At the r²SCAN+U level, Mg$_{30}$CrSnO$_{32}$ (P4/mmm) shows an electron DOS effective mass of 0.74 m₀, an electron effective density of states (Nc) at 300 K of 1.6e+19 per cm³, an energy separation to the next conduction band of the same spin of 0.54 eV, a hole effective mass of 44 m₀, a hole DOS effective mass of 8.0 m₀ and an effective density of states in the valence band at 300 K of 5.7e+20 per cm³.

According to r²SCAN, SrMg$_{4}$Sn$_{3}$ (P4/mmm) has a Mg quadrupolar coupling magnitude of 0.878 MHz and a highest nuclear quadrupole resonance frequency of magnesium of 0.263 MHz.